Relaxed structures from a DFT study of these cases:
- tricarbonyl(trimethylenemethane)ruthenium adsorbed on a full inhibitor layer of butyl(dimethylamino)dimethylsilane (bound by SiMe2(nBu)(NMe2) → SiC8H20N* + ½ H2; 1.9 per nm²) on bare Ru(0001)
- the reaction Ru(tmm)(CO)3 → Ru(tmm)(CO)2* + CO* (Ru(tmm)(CO)3 = tricarbonyl(trimethylenemethane)ruthenium) at a full inhibitor layer of butyl(dimethylamino)dimethylsilane (bound by SiMe2(nBu)(NMe2) → SiC8H20N* + ½ H2; 1.9 per nm²) on bare Ru(0001)
- the reaction Ru(tmm)(CO)3 → C7H5O3Ru* + H* (by C-H scission; Ru(tmm)(CO)3 = tricarbonyl(trimethylenemethane)ruthenium) at a full inhibitor layer of butyl(dimethylamino)dimethylsilane (bound by SiMe2(nBu)(NMe2) → SiC8H20N* + ½ H2; 1.9 per nm²) on bare Ru(0001)
- the reaction Ru(tmm)(CO)3 → Ru(tmm)(CO)3* (between the inhibitors; Ru(tmm)(CO)3 = tricarbonyl(trimethylenemethane)ruthenium) at a full inhibitor layer of butyl(dimethylamino)dimethylsilane (bound by SiMe2(nBu)(NMe2) → SiC8H20N* + ½ H2; 1.9 per nm²) on bare Ru(0001)
- tricarbonyl(trimethylenemethane)ruthenium adsorbed on a full inhibitor layer of butyl(dimethylamino)dimethylsilane (bound by SiMe2(nBu)(NMe2) → SiC8H20N* + ½ H2; 1.9 per nm²), less one molecule per cell, on bare Ru(0001)
- the reaction Ru(tmm)(CO)3 → Ru(tmm)(CO)2* + CO* (Ru(tmm)(CO)3 = tricarbonyl(trimethylenemethane)ruthenium) at a full inhibitor layer of butyl(dimethylamino)dimethylsilane (bound by SiMe2(nBu)(NMe2) → SiC8H20N* + ½ H2; 1.9 per nm²), less one molecule per cell, on bare Ru(0001)

They can include metastable forms and reference structures, such as a clean host or a free molecule. Learned potentials proposed many of the starting structures, and made any amorphous part.

A slab (C31H66N3O3Ru101Si3), relaxed in r2SCAN+rVV10 with the first 50 atoms held:
207
Lattice="13.485 0 0 -6.7425 11.6784 0 0 0 30" pbc="T T F"
Ru 0 1.557 6
Ru 2.697 1.557 6
Ru 5.394 1.557 6
Ru 8.091 1.557 6
Ru 10.788 1.557 6
Ru -1.349 3.893 6
Ru 1.348 3.893 6
Ru 4.045 3.893 6
Ru 6.742 3.893 6
Ru 9.439 3.893 6
Ru -2.697 6.229 6
Ru 0 6.229 6
Ru 2.697 6.229 6
Ru 5.394 6.229 6
Ru 8.091 6.229 6
Ru -4.046 8.564 6
Ru -1.349 8.564 6
Ru 1.348 8.564 6
Ru 4.045 8.564 6
Ru 6.742 8.564 6
Ru -5.394 10.9 6
Ru -2.697 10.9 6
Ru 0 10.9 6
Ru 2.697 10.9 6
Ru 5.394 10.9 6
Ru 1.348 0.779 8.126
Ru 4.045 0.779 8.126
Ru 6.742 0.779 8.126
Ru 9.439 0.779 8.126
Ru 12.136 0.779 8.126
Ru 0 3.114 8.126
Ru 2.697 3.114 8.126
Ru 5.394 3.114 8.126
Ru 8.091 3.114 8.126
Ru 10.788 3.114 8.126
Ru -1.349 5.45 8.126
Ru 1.348 5.45 8.126
Ru 4.045 5.45 8.126
Ru 6.742 5.45 8.126
Ru 9.439 5.45 8.126
Ru -2.697 7.786 8.126
Ru 0 7.786 8.126
Ru 2.697 7.786 8.126
Ru 5.394 7.786 8.126
Ru 8.091 7.786 8.126
Ru -4.046 10.121 8.126
Ru -1.349 10.121 8.126
Ru 1.348 10.121 8.126
Ru 4.045 10.121 8.126
Ru 6.742 10.121 8.126
Ru 10.8 1.55 10.245
Ru 2.694 1.553 10.249
Ru 5.389 1.569 10.248
Ru 8.09 1.558 10.25
Ru -1.346 3.893 10.25
Ru 4.047 3.896 10.239
Ru -2.696 6.215 10.247
Ru -4.058 8.556 10.24
Ru -1.336 8.561 10.248
Ru 6.74 8.562 10.245
Ru 0.005 10.895 10.244
Ru -0.002 1.553 10.257
Ru 1.347 3.893 10.255
Ru 6.733 3.901 10.257
Ru 9.436 3.889 10.251
Ru -0.001 6.24 10.262
Ru 2.69 6.23 10.255
Ru 5.398 6.221 10.266
Ru 8.083 6.23 10.252
Ru 1.34 8.564 10.254
Ru 4.045 8.57 10.255
Ru -5.4 10.906 10.255
Ru -2.684 10.903 10.26
Ru 2.71 10.897 10.254
Ru 5.391 10.903 10.268
Ru 1.382 0.791 12.291
Ru 4.028 0.794 12.297
Ru 6.743 0.752 12.285
Ru 9.4 0.781 12.279
Ru 0.024 3.135 12.295
Ru 2.675 3.106 12.29
Ru 8.115 3.09 12.27
Ru 10.785 3.133 12.285
Ru -1.352 5.418 12.295
Ru 1.355 5.429 12.289
Ru 9.466 5.442 12.286
Ru 4.021 5.455 12.305
Ru -2.729 7.787 12.291
Ru 2.707 7.761 12.285
Ru 5.386 7.774 12.282
Ru 8.071 7.788 12.281
Ru -4.032 10.135 12.31
Ru -1.387 10.09 12.335
Ru 1.338 10.146 12.287
Ru 6.766 10.107 12.306
Ru 12.143 0.801 12.388
Ru 5.408 3.086 12.355
Ru 6.766 5.456 12.405
Ru 0.027 7.778 12.415
Ru 4.047 10.101 12.361
C -2.51 9.269 14.019
H -2.883 8.173 14.148
H 7.354 9.81 14.43
H -3.362 9.854 14.445
C 5.641 2.765 14.474
H 3.477 5.133 14.481
C 3.989 9.997 14.512
H 10.699 2.612 14.569
H 9.063 5.467 14.594
H 9.899 1.021 14.672
N 12.025 0.958 14.661
H 6.552 2.191 14.702
H -0.437 2.806 14.745
N 6.941 5.44 14.7
N -0.057 7.793 14.737
H 4.794 2.156 14.818
H 0.099 5.689 14.828
H -1.562 6.297 14.848
H 7.742 7.382 14.833
H 4.045 8.947 14.827
H 8.357 3.853 14.852
H 1.959 7.19 14.878
H 5.975 7.323 14.857
H 3.014 10.369 14.855
H 0.55 10.927 14.871
H 0.597 1.382 14.957
C 10.755 1.61 15.026
H 1.701 8.934 15.017
C 8.257 4.913 15.107
C -0.379 1.804 15.198
C -0.549 6.485 15.213
C 6.877 6.818 15.211
C 1.3 7.964 15.292
Si -1.139 9.157 15.277
Si 5.647 4.355 15.402
C 4.011 5.277 15.445
C 7.006 10.253 15.382
Si 5.28 10.965 15.386
H 2.188 3.167 15.545
H 4.192 6.355 15.52
H -0.958 11.532 15.455
C -0.213 10.743 15.641
H -5.725 10.987 15.675
H 10.672 1.744 16.114
H 7.035 9.437 16.112
H 8.411 5.041 16.188
H -0.478 1.921 16.286
O -2.484 4.402 16.331
H -0.545 6.442 16.311
H 6.904 6.841 16.313
H 1.294 7.865 16.389
H 8.496 0.789 16.468
C 2.631 3.388 16.526
H 2.145 5.469 16.517
H 3.512 2.741 16.609
C 3.05 4.852 16.565
H -2.589 7.764 16.772
H 4.923 8.43 16.867
C -1.928 8.624 16.903
H 6.931 1.377 16.972
C 0.38 10.927 17.04
C 7.708 0.645 17.215
C 6.152 4.119 17.212
H 1.163 10.18 17.228
C 4.832 11.223 17.217
H 7.09 3.569 17.309
H -2.536 9.453 17.281
H 3.744 11.355 17.273
H 0.727 3.625 17.534
C -2.334 4.55 17.457
H 3.502 5.066 17.541
H 12.004 0.489 17.575
C 1.656 3.057 17.648
H 1.399 1.996 17.672
H 5.387 3.54 17.736
H 6.256 5.069 17.746
H -1.196 8.375 17.676
H 3.538 8.84 17.849
H -0.387 10.762 17.806
C 4.631 8.748 17.874
H 6.336 10.012 18.2
C 5.243 10.109 18.186
C 8.253 0.912 18.611
H 2.081 3.319 18.622
H 8.752 1.884 18.665
H 4.592 6.714 18.65
H 9.344 6.743 18.659
H 8.983 0.153 18.906
H 6.127 7.555 18.895
C 5.039 7.682 18.882
H 8.525 4.471 19.133
O 0.527 6.348 19.145
C -0.455 5.763 19.209
H 4.961 10.39 19.208
Ru -2.124 4.835 19.328
H 7.451 0.906 19.353
C -3.448 6.641 19.486
C -1.401 3.105 19.715
H -2.925 7.542 19.779
C 9.242 4.411 19.944
H 4.731 7.959 19.893
O -0.988 2.065 19.957
C 9.8 5.622 20.46
H 9.14 3.559 20.605
C -2.645 5.448 21.425
H -2.105 6.32 21.773
H 10.773 4.62 22.119

A slab (C31H66N3O3Ru101Si3), relaxed in r2SCAN+rVV10 with the first 50 atoms held:
207
Lattice="13.485 0 0 -6.7425 11.6784 0 0 0 30" pbc="T T F"
Ru 0 1.557 6
Ru 2.697 1.557 6
Ru 5.394 1.557 6
Ru 8.091 1.557 6
Ru 10.788 1.557 6
Ru -1.349 3.893 6
Ru 1.348 3.893 6
Ru 4.045 3.893 6
Ru 6.742 3.893 6
Ru 9.439 3.893 6
Ru -2.697 6.229 6
Ru 0 6.229 6
Ru 2.697 6.229 6
Ru 5.394 6.229 6
Ru 8.091 6.229 6
Ru -4.046 8.564 6
Ru -1.349 8.564 6
Ru 1.348 8.564 6
Ru 4.045 8.564 6
Ru 6.742 8.564 6
Ru -5.394 10.9 6
Ru -2.697 10.9 6
Ru 0 10.9 6
Ru 2.697 10.9 6
Ru 5.394 10.9 6
Ru 1.348 0.779 8.126
Ru 4.045 0.779 8.126
Ru 6.742 0.779 8.126
Ru 9.439 0.779 8.126
Ru 12.136 0.779 8.126
Ru 0 3.114 8.126
Ru 2.697 3.114 8.126
Ru 5.394 3.114 8.126
Ru 8.091 3.114 8.126
Ru 10.788 3.114 8.126
Ru -1.349 5.45 8.126
Ru 1.348 5.45 8.126
Ru 4.045 5.45 8.126
Ru 6.742 5.45 8.126
Ru 9.439 5.45 8.126
Ru -2.697 7.786 8.126
Ru 0 7.786 8.126
Ru 2.697 7.786 8.126
Ru 5.394 7.786 8.126
Ru 8.091 7.786 8.126
Ru -4.046 10.121 8.126
Ru -1.349 10.121 8.126
Ru 1.348 10.121 8.126
Ru 4.045 10.121 8.126
Ru 6.742 10.121 8.126
Ru 2.693 1.563 10.242
Ru 5.406 1.56 10.226
Ru -1.354 3.891 10.247
Ru 1.336 3.9 10.213
Ru 6.736 3.892 10.243
Ru -2.694 6.218 10.249
Ru 4.037 8.56 10.248
Ru 6.75 8.568 10.248
Ru -5.392 10.902 10.235
Ru -2.682 10.888 10.247
Ru 0.001 10.897 10.232
Ru 2.691 10.901 10.243
Ru 10.801 1.55 10.254
Ru -0.001 1.553 10.257
Ru 8.083 1.566 10.267
Ru 4.048 3.891 10.256
Ru 9.437 3.886 10.253
Ru -0.002 6.242 10.263
Ru 2.69 6.225 10.254
Ru 5.4 6.209 10.275
Ru 8.081 6.228 10.253
Ru -4.061 8.556 10.252
Ru -1.331 8.558 10.252
Ru 1.344 8.565 10.254
Ru 5.397 10.907 10.251
Ru 1.33 0.756 12.279
Ru 4.04 0.791 12.304
Ru 6.789 0.757 12.301
Ru 9.405 0.787 12.289
Ru 0.015 3.136 12.281
Ru 2.702 3.065 12.349
Ru 8.101 3.067 12.294
Ru 10.783 3.127 12.286
Ru -1.344 5.412 12.293
Ru 1.37 5.409 12.282
Ru 9.477 5.447 12.286
Ru 4.014 5.481 12.315
Ru -2.716 7.79 12.305
Ru 2.697 7.758 12.287
Ru 5.393 7.79 12.29
Ru 8.09 7.785 12.291
Ru -4.051 10.12 12.288
Ru -1.383 10.071 12.33
Ru 4.034 10.103 12.3
Ru 6.698 10.104 12.343
Ru 1.339 10.157 12.289
Ru 12.16 0.813 12.401
Ru 6.805 5.452 12.404
Ru 0.052 7.784 12.403
Ru 5.351 3.119 12.548
C 3.929 2.31 13.835
H 4.125 1.155 14.09
C -2.4 9.249 14.056
C 5.435 9.663 14.062
H -2.775 8.158 14.184
H 4.318 9.964 14.181
H 5.44 8.648 14.496
H -3.239 9.841 14.477
H 8.535 3.8 14.605
N 7.076 5.351 14.627
H 9.191 5.457 14.648
N 12.233 0.834 14.745
Si 5.692 4.13 14.66
N 0.092 7.836 14.745
H 10.504 2.041 14.827
H 3.611 2.612 14.838
H -0.713 2.875 14.804
H 0.271 5.734 14.832
H 4.189 6.079 14.778
H 2.109 7.226 14.781
H -4.961 11.436 14.84
H 0.656 1.759 14.904
H -1.393 6.328 14.895
H 7.663 7.353 14.942
H 10.183 0.311 14.962
C 8.373 4.805 15.012
H 1.872 8.978 14.952
H 0.714 10.947 14.97
H 3.297 4.639 15.096
C -0.373 1.921 15.226
C -0.374 6.523 15.237
H 5.936 7.022 15.187
C 1.475 8.002 15.234
H -0.877 11.554 15.22
C 10.873 1.106 15.26
C 6.934 6.623 15.328
Si -1.012 9.179 15.304
Si 6.105 10.896 15.295
C 4.232 5.144 15.361
C -0.159 10.825 15.627
C -5.543 10.951 15.629
H 7.131 2.384 15.73
H -5.179 9.921 15.706
C 6.236 2.934 16.029
O -2.357 4.281 15.991
H 8.458 4.751 16.109
H 5.455 2.194 16.214
H -0.405 1.997 16.325
H -0.341 6.477 16.335
H 1.523 7.886 16.327
H 10.873 1.199 16.357
H 7.11 6.493 16.407
H -5.349 11.453 16.583
H -2.387 7.734 16.826
C 4.224 5.456 16.869
C -1.78 8.635 16.939
H 4.263 10.38 16.877
H 2.213 10.517 16.873
H 6.44 3.447 16.976
H 3.853 6.474 17.047
H 5.89 8.433 16.977
C 5.343 10.528 16.986
H 7.14 0.618 17.08
C -2.375 4.345 17.133
C 0.201 11.219 17.064
H 2.326 4.557 17.293
H 5.24 5.437 17.283
H -2.443 9.435 17.287
H 3.681 3.454 17.438
C 1.429 10.522 17.637
H 5.465 11.395 17.65
C 3.359 4.479 17.657
H -1.046 8.451 17.729
C 5.952 9.292 17.655
H -0.652 11.066 17.735
H 7.021 9.455 17.837
H 1.211 9.47 17.855
H 9.022 6.347 18.124
H 8.29 3.997 18.334
H 8.972 0.565 18.67
H 4.231 8.667 18.778
C 1.948 11.21 18.893
Ru -2.47 4.51 19.028
C 9.576 6.228 19.049
H 5.984 6.858 19.003
C 5.283 8.911 18.971
C 3.403 4.727 19.158
C -0.864 5.535 19.21
C 8.855 3.935 19.257
O 0.076 6.179 19.316
H 2.826 10.706 19.3
C 11.769 2.8 19.441
H 3.091 5.747 19.395
H 4.416 4.592 19.546
H -3.499 7.136 19.474
H 5.28 9.781 19.637
O 12.193 1.764 19.685
H 2.744 4.044 19.7
C 5.971 7.737 19.654
H 1.181 11.237 19.673
H 8.701 3.04 19.848
C 9.241 5.142 19.917
H 7.008 7.981 19.897
H 5.467 7.453 20.58
C 10.117 4.969 21.034
H -2.95 5.847 21.51
H 9.992 4.098 21.665

A slab (C24H60N3Ru100Si3), relaxed in r2SCAN+rVV10 with the first 50 atoms held:
190
Lattice="13.485 0 0 -6.7425 11.6784 0 0 0 27.5" pbc="T T F"
Ru 0 1.557 6
Ru 2.697 1.557 6
Ru 5.394 1.557 6
Ru 8.091 1.557 6
Ru 10.788 1.557 6
Ru -1.349 3.893 6
Ru 1.348 3.893 6
Ru 4.045 3.893 6
Ru 6.742 3.893 6
Ru 9.439 3.893 6
Ru -2.697 6.229 6
Ru 0 6.229 6
Ru 2.697 6.229 6
Ru 5.394 6.229 6
Ru 8.091 6.229 6
Ru -4.046 8.564 6
Ru -1.349 8.564 6
Ru 1.348 8.564 6
Ru 4.045 8.564 6
Ru 6.742 8.564 6
Ru -5.394 10.9 6
Ru -2.697 10.9 6
Ru 0 10.9 6
Ru 2.697 10.9 6
Ru 5.394 10.9 6
Ru 1.348 0.779 8.126
Ru 4.045 0.779 8.126
Ru 6.742 0.779 8.126
Ru 9.439 0.779 8.126
Ru 12.136 0.779 8.126
Ru 0 3.114 8.126
Ru 2.697 3.114 8.126
Ru 5.394 3.114 8.126
Ru 8.091 3.114 8.126
Ru 10.788 3.114 8.126
Ru -1.349 5.45 8.126
Ru 1.348 5.45 8.126
Ru 4.045 5.45 8.126
Ru 6.742 5.45 8.126
Ru 9.439 5.45 8.126
Ru -2.697 7.786 8.126
Ru 0 7.786 8.126
Ru 2.697 7.786 8.126
Ru 5.394 7.786 8.126
Ru 8.091 7.786 8.126
Ru -4.046 10.121 8.126
Ru -1.349 10.121 8.126
Ru 1.348 10.121 8.126
Ru 4.045 10.121 8.126
Ru 6.742 10.121 8.126
Ru 2.692 1.562 10.244
Ru 5.406 1.561 10.226
Ru -1.354 3.89 10.246
Ru 1.338 3.899 10.214
Ru 6.737 3.892 10.241
Ru -2.693 6.22 10.25
Ru 6.749 8.571 10.249
Ru -5.392 10.902 10.233
Ru -2.682 10.888 10.244
Ru 0.003 10.896 10.23
Ru 2.692 10.896 10.248
Ru 10.799 1.549 10.25
Ru -0.001 1.552 10.26
Ru 8.082 1.565 10.265
Ru 4.048 3.891 10.256
Ru 9.437 3.887 10.251
Ru 0 6.24 10.262
Ru 2.69 6.226 10.254
Ru 5.4 6.208 10.274
Ru 8.082 6.23 10.251
Ru -4.062 8.557 10.251
Ru -1.33 8.557 10.252
Ru 1.342 8.565 10.259
Ru 4.036 8.56 10.25
Ru 5.397 10.908 10.254
Ru 1.325 0.757 12.284
Ru 4.042 0.793 12.302
Ru 6.785 0.758 12.297
Ru 9.403 0.786 12.285
Ru 0.02 3.135 12.281
Ru 8.102 3.065 12.29
Ru 10.782 3.129 12.28
Ru -1.342 5.407 12.291
Ru 1.374 5.407 12.282
Ru 9.48 5.447 12.286
Ru 4.015 5.482 12.315
Ru -2.72 7.794 12.302
Ru 2.696 7.761 12.291
Ru 5.394 7.781 12.286
Ru 8.087 7.789 12.291
Ru -4.049 10.121 12.287
Ru -1.383 10.071 12.323
Ru 4.037 10.099 12.308
Ru 6.696 10.108 12.345
Ru 1.337 10.151 12.294
Ru 12.145 0.826 12.404
Ru 2.705 3.064 12.355
Ru 6.813 5.45 12.405
Ru 0.042 7.768 12.409
Ru 5.355 3.12 12.546
C 3.939 2.31 13.837
H 4.133 1.153 14.088
C -2.399 9.281 14.053
C 5.47 9.716 14.091
H -2.793 8.2 14.186
H 4.344 9.971 14.2
H 5.514 8.712 14.543
H -3.224 9.889 14.48
H 8.572 3.783 14.586
N 7.128 5.341 14.625
H 9.246 5.434 14.608
N 12.114 0.891 14.744
Si 5.741 4.12 14.66
H 1.737 0.027 14.766
H 10.294 1.952 14.818
H 3.633 2.611 14.844
H -0.076 5.628 14.815
H 4.247 6.069 14.796
N -0.007 7.738 14.754
H 10.105 0.196 14.894
H 0.414 2.034 14.915
H -1.084 2.972 14.903
H -1.663 6.406 14.908
H 1.916 6.888 14.867
H 7.726 7.346 14.901
H 0.94 10.704 14.893
C 8.43 4.789 14.994
H 1.896 8.657 14.976
H -0.561 11.533 15.046
H 3.356 4.633 15.14
C 10.724 1.033 15.232
C -0.623 6.479 15.236
H 6.001 7.026 15.177
C -0.618 2.05 15.27
C 7 6.624 15.311
C 1.374 7.748 15.279
Si -0.988 9.181 15.279
Si 6.106 11.004 15.287
C 4.298 5.137 15.383
C 0.038 10.742 15.523
C -5.545 11.205 15.578
H 7.186 2.35 15.664
H -5.105 10.208 15.683
C 6.303 2.897 15.998
H 8.539 4.74 16.088
H 5.522 2.155 16.18
H 10.691 1.089 16.329
H -0.582 6.418 16.333
H -0.63 2.063 16.37
H 7.198 6.51 16.387
H 1.381 7.667 16.375
H 1.371 0.073 16.512
H 7.526 0.52 16.909
C 4.326 5.454 16.888
H -2.494 7.947 16.852
C -1.785 8.773 16.939
H 4.338 10.399 16.914
C 0.406 11.17 16.947
H 6.536 3.386 16.95
H 6.109 8.552 16.955
H 2.307 10.179 16.95
C 5.411 10.602 17
H 3.923 6.46 17.073
H 5.354 5.476 17.268
H -2.349 9.651 17.27
H 2.484 4.471 17.367
H 3.894 3.441 17.507
C 1.459 10.309 17.632
H -0.491 11.211 17.577
C 3.525 4.452 17.711
H -1.074 8.527 17.732
C 6.093 9.397 17.654
H 5.5 11.474 17.662
H 1.066 9.304 17.815
H 7.143 9.629 17.866
H 4.383 8.644 18.71
H 9.12 0.225 18.776
H 6.211 6.923 18.936
C 5.414 8.938 18.941
C 1.935 10.917 18.943
C 3.589 4.736 19.205
H 3.227 5.744 19.425
H 2.688 10.294 19.429
H 4.616 4.67 19.571
C 6.144 7.781 19.609
H 5.343 9.786 19.631
H 1.102 11.044 19.639
H 2.984 4.03 19.778
H 7.163 8.068 19.883
H 5.635 7.449 20.516

A slab (C31H66N3O3Ru101Si3), relaxed in r2SCAN+rVV10 with the first 50 atoms held:
207
Lattice="13.485 0 0 -6.7425 11.6784 0 0 0 30" pbc="T T F"
Ru 0 1.557 6
Ru 2.697 1.557 6
Ru 5.394 1.557 6
Ru 8.091 1.557 6
Ru 10.788 1.557 6
Ru -1.349 3.893 6
Ru 1.348 3.893 6
Ru 4.045 3.893 6
Ru 6.742 3.893 6
Ru 9.439 3.893 6
Ru -2.697 6.229 6
Ru 0 6.229 6
Ru 2.697 6.229 6
Ru 5.394 6.229 6
Ru 8.091 6.229 6
Ru -4.046 8.564 6
Ru -1.349 8.564 6
Ru 1.348 8.564 6
Ru 4.045 8.564 6
Ru 6.742 8.564 6
Ru -5.394 10.9 6
Ru -2.697 10.9 6
Ru 0 10.9 6
Ru 2.697 10.9 6
Ru 5.394 10.9 6
Ru 1.348 0.779 8.126
Ru 4.045 0.779 8.126
Ru 6.742 0.779 8.126
Ru 9.439 0.779 8.126
Ru 12.136 0.779 8.126
Ru 0 3.114 8.126
Ru 2.697 3.114 8.126
Ru 5.394 3.114 8.126
Ru 8.091 3.114 8.126
Ru 10.788 3.114 8.126
Ru -1.349 5.45 8.126
Ru 1.348 5.45 8.126
Ru 4.045 5.45 8.126
Ru 6.742 5.45 8.126
Ru 9.439 5.45 8.126
Ru -2.697 7.786 8.126
Ru 0 7.786 8.126
Ru 2.697 7.786 8.126
Ru 5.394 7.786 8.126
Ru 8.091 7.786 8.126
Ru -4.046 10.121 8.126
Ru -1.349 10.121 8.126
Ru 1.348 10.121 8.126
Ru 4.045 10.121 8.126
Ru 6.742 10.121 8.126
Ru 5.39 1.558 10.244
Ru -1.342 3.889 10.232
Ru 9.457 3.891 10.235
Ru -2.707 6.228 10.204
Ru 0.01 6.232 10.24
Ru 8.076 6.235 10.225
Ru 4.033 8.563 10.24
Ru 6.755 8.576 10.246
Ru -5.39 10.905 10.234
Ru 0.002 1.546 10.263
Ru 2.702 1.56 10.268
Ru 8.092 1.555 10.257
Ru 10.795 1.564 10.275
Ru 1.343 3.898 10.265
Ru 4.041 3.897 10.255
Ru 6.73 3.887 10.252
Ru 2.703 6.221 10.273
Ru 5.373 6.229 10.257
Ru -4.048 8.553 10.255
Ru -1.345 8.551 10.254
Ru 1.349 8.564 10.251
Ru -2.672 10.888 10.265
Ru 0.001 10.892 10.263
Ru 2.695 10.905 10.256
Ru 5.405 10.916 10.256
Ru 4.037 0.725 12.316
Ru 1.359 0.773 12.288
Ru 6.77 0.768 12.282
Ru 9.413 0.751 12.289
Ru 0.022 3.088 12.286
Ru 2.664 3.109 12.303
Ru 5.369 3.09 12.325
Ru 8.068 3.094 12.299
Ru 1.36 5.462 12.299
Ru 6.728 5.46 12.262
Ru 9.423 5.505 12.295
Ru -2.693 7.751 12.301
Ru 0.01 7.811 12.286
Ru 2.687 7.788 12.284
Ru 5.399 7.807 12.255
Ru -4.044 10.102 12.28
Ru 1.351 10.122 12.308
Ru 4.052 10.111 12.304
Ru 6.69 10.125 12.335
Ru 12.143 0.815 12.405
Ru 10.809 3.138 12.389
Ru -1.293 5.444 12.39
Ru 4.051 5.447 12.394
Ru 8.145 7.779 12.355
Ru -1.328 10.139 12.381
C 9.503 4.002 13.749
C 5.504 9.718 14.114
C -0.702 5.758 14.218
H 4.376 9.951 14.213
H 4.336 0.238 14.339
C -1.986 10.867 14.294
C 5.357 2.867 14.444
O 8.558 3.416 14.369
H 5.961 6.927 14.372
H 6.434 5.207 14.478
C 8.622 8.066 14.456
H -4.471 9.086 14.538
H 1.957 3.717 14.645
Ru -2.727 5.546 14.635
H 5.562 8.717 14.563
H -2.864 10.257 14.574
N 12.096 0.843 14.7
H 5.11 1.838 14.702
N 4.359 5.567 14.669
H 1.395 10.163 14.678
H 10.25 1.876 14.76
H -1.079 2.926 14.806
H 6.39 3.015 14.768
H 3.591 7.53 14.779
H 1.361 8.391 14.822
H -5.004 11.605 14.774
H 10.102 0.114 14.886
H 0.402 1.953 14.868
O 0.299 5.945 14.855
C 5.75 5.981 14.876
H 7.604 8.098 14.853
H 7.46 0.932 15.235
C 10.702 0.98 15.185
C -0.633 2.007 15.201
H 2.432 6.251 15.181
H -2.146 8.278 15.199
C 3.467 6.563 15.285
C -4.042 7.201 15.338
Si 6.097 10.997 15.339
Si 4.254 3.927 15.445
C 1.291 9.328 15.394
H 2.46 2.303 15.541
C 2.47 3.401 15.573
H 8.044 5.557 15.578
C -5.571 11.261 15.647
C -2.68 7.47 15.688
C 8.971 5.992 15.914
H 5.99 6.112 15.938
Si -0.942 10.826 15.904
H -5.119 10.328 15.989
C 6.908 0.649 16.143
N 0.055 9.429 16.122
H 2.17 9.378 16.063
C -2.264 4.64 16.19
H 10.673 1.074 16.275
H -0.666 2.06 16.297
H 3.704 6.704 16.35
H 6.258 1.502 16.355
H 1.294 0.31 16.454
H 0.633 4.047 16.529
H 6.678 8.305 16.631
H -2.362 7.267 16.703
C 1.681 3.898 16.801
H 8.871 2.364 16.944
H 9.24 5.759 16.937
H 0.06 7.467 16.895
H 4.35 10.396 17.029
H 1.961 11.507 17.049
H 2.031 4.889 17.112
C 5.388 10.748 17.082
H 3.879 0.036 17.157
O -2.049 4.088 17.182
C 4.954 4.082 17.191
H 6.023 4.307 17.179
C 0.007 8.509 17.238
C 7.874 0.493 17.322
H -2.853 9.957 17.27
C -2.213 10.843 17.286
H 12.077 0.074 17.522
H 5.198 8.022 17.526
C 6.226 8.39 17.626
H 1.289 1.997 17.718
H 4.85 3.111 17.684
C 8.429 1.835 17.796
H 4.45 4.819 17.822
H -0.911 8.636 17.809
H 0.855 8.679 17.922
C 1.74 2.957 17.998
C 6.188 9.855 18.037
H 7.59 2.459 18.129
H 7.215 10.227 18.127
H 7.374 0.001 18.168
H 2.78 2.735 18.256
H 6.993 6.468 18.305
H -1.754 10.914 18.276
H 10.294 1.087 18.615
C 7.002 7.519 18.603
H 8.046 7.837 18.661
C 9.442 1.699 18.924
H -0.031 3.734 18.973
H 5.756 9.924 19.043
H 9.831 2.669 19.237
C 1.015 3.525 19.21
H 1.474 4.464 19.532
H 6.577 7.584 19.608
H 8.995 1.214 19.796
H 1.039 2.836 20.055
